Computed values

tetragonal Ir2Y3Mg (P4/mmm) was studied in DFT (PBEsol) (remark: without LO-TO splitting), where its highest-frequency Γ mode without LO–TO splitting equals 238 cm^-1.
Within DFT (PBEsol), K2NaIrH6 (Fm-3m) (remark: without LO-TO splitting) is found to have a highest-frequency Γ mode without LO–TO splitting of 2035 cm^-1.